Calculated properties

HSE06 hybrid DFT predicts that Au on Si's site next to interstitial F in diamond cubic Si (Fd-3m) (charge +1, spin 1/2, about Cs symmetry, nucleus: Si with 4 Si at 2.34 to 2.37 Å, 5.6 Å from the atom with the most spin) has a Voronoi spin population of the atom of 0.009 electrons, a Ns↑ − Ns↓ in the atom's PAW sphere of 0.002 electrons and an atomic p spin population ρp (PAW sphere) of 0.002 electrons.
RPBE//rev-vdW-DF2 gives WO(OH)* → WO* + OH* on Si-terminated tetragonal WSi2(112) (remark: this method puts whole depositions too far uphill) a reaction energy at infinite separation of the adsorbed species of -0.47 eV.
PBE0-D3(BJ)/SMD//B3LYP-D4 gives the aqueous cleavage of the Si-O bond of Si(OH)3-OTi(OH)3 (a cluster model of a silicate of Ti) by H3PO4 (3 further explicit waters, etchant at 1 mol/L, associative path) (remark: this method missed its lab check; includes the metal's uptake of water; the metal may hold too few waters; forms with a further bridge, which can be much lower, were left out) a relative free energy of the product complex (PC) at 25 °C, with the sum of the isolated reactants set to zero of 12.6 kJ/mol.
harmonic transition-state theory on optB88-vdW//rev-vdW-DF2 gives the elementary step SiHN(CH3)2* + * → N(CH3)2* + SiH* on Mo(111) (remark: the same calculation in rev-vdW-DF2 missed its lab check on barriers) a log10 of the rate constant of the forward reaction in s⁻¹ at 200 °C of 9.0, a log10 of the rate constant of the forward reaction in s⁻¹ at 300 °C of 9.8, a log10 of the rate constant of the forward reaction in s⁻¹ at 400 °C of 10.4 and a log10 of the reverse reaction rate per site in s⁻¹ at unit coverages and 300 °C of 6.9.
HSE06 on r2SCAN geometries gives an In atom (bonded to 6 O; 3.97 Å from the defect) at an O vacancy holding two H (charge +2; as one H on metal and a hydroxyl; the missing O was bonded to 1 In and 3 Zn; nearest metals Zn at 2.0 Å, Zn at 2.3 Å, Zn at 2.4 Å, In at 2.4 Å and Zn at 3.2 Å) in amorphous In-Zn oxide (In:Zn = 1:3) (remark: such values missed their lab check, which had only other elements; a learned potential made the glass) a ¹¹⁵In nuclear quadrupole coupling constant (C_Q) of -101 MHz.
LDA + Kubo-Greenwood on PBEsol geometries predicts that randomly placed Ti atoms on Al sites in Ti3Al (P63/mmc) (6.2 per 100 lattice sites, or 25% of the Al sites, atoms at rest, averaged over directions) (remark: not checked against measurements; unreliable and perhaps mostly an artifact, as the method gives even the perfect crystal a sizable resistivity; the host has few or slow carriers, so it may be off severalfold) has a ρ0 of 149 micro-ohm cm and a residual resistivity per unit defect concentration of 24 μΩ cm per % of sites.
HSE06 hybrid DFT gives interstitial Ir in 4H-SiC (P63mc) (net spin 1 μB at charge +2 and 0 μB at charge +1, in a metastable form at charge +2) (remark: one charge is never the lowest (negative U); such values missed their lab check) a luminescence band width at 0 K for capture of an electron by the defect with charge +2 of 0.35 eV.
PBEsol on r2SCAN geometries gives interstitially incorporated W in amorphous Ti47N33O20 (relaxed from the largest voids, mean over sites) (remark: the same calculation in r2SCAN missed its lab check; a learned potential made the glass; single hops understate the barrier to diffusion) an energy barrier of the most facile single hop of 1.55 eV and an E_sol at the saddle point of the easiest hop, referenced to bulk W of 3.45 eV.
r2SCAN ΔSCF on r2SCAN+rVV10 geometries gives a surface Si atom (bonded to Si and 3 Ti, and to N of the adsorbate; level with the adsorbate-free surface's top heavy atom; one of 2 alike) beside intact adsorbed NO on clean (001)-oriented C54 TiSi2 surface (coverage 0.64 per nm²) (remark: its lab check passed, but had no case like this; the thin slab distorts; the surface is metastable, as it has a lower form; at best metastable, as a reacted form is lower) a Si 2p3/2 core-level binding energy relative to EF (calibrated against one experimental peak) of 99.70 eV, a Si 2p3/2 BE shift from the substrate signal of 0.72 eV, a ΔBE_initial(Si 2p3/2) vs. substrate peak of 0.76 eV and a screening component of the substrate-referenced silicon 2p3/2 binding-energy shift of -0.04 eV.
r2SCAN-D4//ωB97X-D3(BJ) predicts that the gas-phase oxidative addition CuCp + H2 → CuH2Cp (remark: the same calculation in ωB97M-V missed its lab check on transition metals' reaction enthalpies; a species has a lower, rearranged form; a species is a high-lying triplet, not what would really form) has an enthalpy of reaction at 298 K of 130.8 kJ/mol.
DFT-LDA gives a 4-layer stack of WSe2 in AbA CaC AcA CbC stacking (sites lettered from the bottom, anions in capitals) (remark: not checked against measurements) an a (constrained to the monolayer lattice constant aML) of 3.252 Å, a dipole potential step (upper vacuum relative to lower vacuum) of 0.0 mV and an out-of-plane polarization P_2D (positive upward) of 0.000 pC/m.
rev-vdW-DF2 gives Ti_Ru in Ru(0001) (site depth 4.2 Å) (remark: this method missed its lab check on pure metals) a formation energy of substitutional Ti on the Ru site (referenced to the elemental solids) of -0.97 eV.
r2SCAN + T-matrix and Boltzmann transport predicts that Fe_B in cubic AsB (F-43m, #216) (charge +1, no free-carrier scattering, 1e20 defects/cm³) (remark: this method missed its lab check on dopants that give free carriers) has a loss of lattice thermal conductivity (LTC) at 300 K of 88 % and a 300 K thermal resistivity rise due to defects of 5.3 m K/kW.
r2SCAN-D4//ωB97X-D3(BJ) gives the gas-phase dissociative ionization e⁻ + SiCl2(NHtBu) → SiCl2⁺ + NHtBu + 2 e⁻ (remark: not checked against measurements) a 0 K thermochemical limit for the reaction of 11.97 eV.
ωB97M-V//ωB97X-D3(BJ) predicts that the gas-phase reaction MoO2Br2 + SiF(OH)(OSiH3)2 → MoO(OSiF(OSiH3)2)(OH)Br2 (second reactant: a molecular model of a silanol beside a fluoride; surface modeled: silica) has an Eckart tunneling coefficient of the highest-lying transition state at 100 °C of 4.4, an Eckart tunneling coefficient of the highest-lying transition state at 200 °C of 2.3, an Eckart tunneling coefficient of the highest-lying transition state at 300 °C of 1.8 and an Eckart tunneling coefficient of the highest-lying transition state at 400 °C of 1.5.
rev-vdW-DF2 gives Cu_6 on clean Ge(100)-p(2×2) with buckled dimers (unreacted with the surface) (remark: the same calculation in r2SCAN+rVV10 missed its lab check; an atom lies within the surface) an energy of the heaped or upright form less the flat-lying form of -0.26 eV.
transition-state theory on optB88-vdW//r2SCAN+rVV10 gives (diisopropylamino)silane adsorbed on a full inhibitor layer of butanethiol (bound by BuSH → C4H9* + S* + ½ H2; 2.7 per nm²) on bare (110) face of tungsten (1.48 nm² cell) (remark: not checked against measurements; the inhibitors move aside, over an unknown barrier; with estimated vibrations) an activation energy of non-dissociative desorption at 250 °C (Arrhenius) of 1.45 eV, a 150 °C rate constant for desorption as the intact molecule, as log10(k/s⁻¹) of 1.5, a 250 °C rate constant for desorption as the intact molecule, as log10(k/s⁻¹) of 4.8 and a 350 °C rate constant for desorption as the intact molecule, as log10(k/s⁻¹) of 7.0.
CCSD(T)//ωB97X-D3(BJ) gives the ligand-exchange pathway from SiH2Cl2 + AlI3 to SiHCl2I + AlHI2 in the gas phase (remark: not checked against measurements) an enthalpy of reaction at 298 K of 67.6 kJ/mol.
r2SCAN with HSE06 band edges predicts that W_Cd in zinc-blende CdS (F-43m, #216) (remark: spin-orbit coupling matters here, and is left out; less sure for a partly filled d or f shell; an unsure finite-size correction; a charge may not be stable) has a (3+/2+) defect level above the top of the valence band of 0.34 eV and a (3+/2+) defect level below the bottom of the conduction band of 1.76 eV.
DFT (PBEsol) gives wurtzite AlN with 8.33% La on the cation sublattice ((0001) film at -1% biaxial strain, one quasi-random Al44La4N48 cell) (remark: the same calculation in r2SCAN+rVV10 missed its lab check) a kt² of 5.5 %.
B2GP-PLYP-D3(BJ)//ωB97X-D3(BJ) predicts that the gas-phase dissociative electron attachment e⁻ + iPrCpH → C5H5⁻ (SMILES [C]1=CC=CC1) + iPr (parent molecule: 1-isopropylcyclopentadiene) (remark: not checked against measurements) has a 0 K thermochemical limit for the reaction of 3.22 eV.
detailed balance with unit sticking on optB88-vdW//rev-vdW-DF2 predicts that Cu(hfac)(cod) adsorbed on Cu(111) (cod: 1,5-cyclooctadiene, hfac: hexafluoroacetylacetonate) (remark: the same calculation in rev-vdW-DF2 missed its lab check on binding energies; some starts fell apart, so it may be short-lived) has a log10 of the desorption rate constant in s⁻¹ at 200 °C of 4.1, a log10 of the desorption rate constant in s⁻¹ at 300 °C of 6.5 and a log10 of the desorption rate constant in s⁻¹ at 400 °C of 8.1.
r2SCAN+rVV10 gives the reaction Al-O + HF → Al-F + H-O of one molecule with one Al-O bond in non-crystalline Zr2Al2O7 (at one 1.74 Å bond picked for a low transition state, with the attacked Al bonded to 4 O, and the leaving O to 2 Al and 1 Zr at angles of 115° and 129° to the bond) (remark: this method missed its lab check on reaction energies; a learned potential made the glass; other bonds change too; the search is unsure in glasses with a metal; the molecule splits at another bond first; the attacked bond doesn't fully break) a ΔE_rxn (vs. free molecule + empty glass, negative = favourable) of -0.96 eV.
r2SCAN meta-GGA gives a-In-Ga-Zn-O (In:Ga:Zn = 1:2:1) containing an H_i defect (charge -1, with H bonded to Ga at 1.81 Å, In at 1.91 Å, and 2.46 Å from the nearest O) (remark: a learned potential made the glass; this method's wavenumbers just missed their lab check) a frequency of the highest harmonic H mode of 1335 1/cm and a Bader charge of H of -0.47 e.
CCSD(T)//PBE0-D3(BJ) gives the gas-phase reaction Al(OEt)3 + H2S → Al(OEt)2(SH) + EtOH (remark: not checked against measurements; the saddle lies below the separated products; the reactants first form a complex; the barrier from the reactants' complex may be much higher) a ΔH^‡ at 298 K for one step, referenced to isolated reactants of -19.1 kJ/mol.
optB88-vdW//rev-vdW-DF2 gives the reaction H2O* + I* → HI* + OH* on Al/Ni-terminated NiAl(110) (remark: the same calculation in rev-vdW-DF2 missed its lab check) an activation energy Ea (reference: reactants adsorbed separately) of 1.07 eV.
r2SCAN ΔSCF on HSE06 geometries gives a Si atom (bonded to 3 O at 1.60 to 1.64 Å and 1 Si at 2.42 Å; 1.2 Å from the defect's centre; 1.8 Å into the amorphous SiO2 from the interface) at an O vacancy (charge 0; 0.6 Å into the amorphous SiO2 from the interface) in a stack of SiO2/Si(110) stack (remark: atoms' shifts narrowly missed their lab check; one small model of the interface; the frozen core made Si's shifts 12% too large in test molecules) a ΔBE (Si 2p, same atom, with defect minus without) of -0.76 eV.
r2SCAN+rVV10 gives a regular Ge-Ge bond near the nitrided GeO2/Ge(001) interface (1.1 Å into the Ge from interface 2, total charge 0, reaction: among the atoms of Ge-Ge + H2O, a step that breaks Ge-Ge and O-H and forms Ge-H and Ge-H) (remark: one path at one site in one model; not checked against measurements) an EIS relative to neutral site + H2O(g) of -0.29 eV and an energy change from the isolated neutral site and gaseous H2O to the final state of 0.63 eV.
HSE06 on r2SCAN geometries predicts that a Zn atom (bonded to 4 O; 2.61 Å from the defect) at interstitial H (charge +1; as a hydroxyl; nearest metals Zn at 2.4 Å, In at 2.5 Å, Zn at 2.6 Å, In at 2.6 Å and In at 2.7 Å) in a-InZnO (In:Zn = 1:1) (remark: such values missed their lab check; a learned potential made the glass) has a ⁶⁷Zn NQCC (C_Q) of -10.2 MHz.
ωB97M-V/SMD//B3LYP-D4 predicts that the aqueous cleavage of the Si-N bond of SiH(OH)2-NHSiH3 (a cluster model of silicon nitride) by acid hydrolysis with H3O⁺ (3 further explicit waters, etchant at 1 mol/L, associative path) (remark: this method missed its lab check) has an electronic complexation energy (reactant complex minus separated reactants) of -48.1 kJ/mol, a ΔEel(separated reactants → intermediate adduct) of -61.5 kJ/mol, a relative electronic energy of transition state 2 (Si-N scission and H transfer, separated reactants as zero) of -27.7 kJ/mol and an electronic energy ΔE of the product complex referenced to the free reactants of -103.4 kJ/mol.
RPBE//r2SCAN+rVV10 gives the ligand transfer F* + TiCl4 → Cl* + TiFCl3, which hands Cl to a top Al atom (originally bonded to 5 F) on α-AlF3(01-12) at its fivefold-coordinated site (1.92 nm² cell) (remark: r2SCAN+rVV10 missed its lab check on barriers; a higher saddle may lie on the way; a lower path may exist; the saddle may be that of another motion) an intrinsic barrier from the adsorbed state of 0.85 eV, a transition-state energy vs. reactants at infinite separation of 0.92 eV and an ETS − E_products(ads) of -0.30 eV.
r2SCAN+rVV10 with HSE06 band edges + a hydrogenic model with r2SCAN's band mass predicts that Si on In's site in In3AlAs4 (P-43m) (an ordered alloy) (remark: spin-orbit coupling matters here, and is left out; this method missed its lab check) has a (+/0) defect level above the top of the valence band of 1.03 eV and a (+/0) defect level below the bottom of the conduction band of 0.00 eV.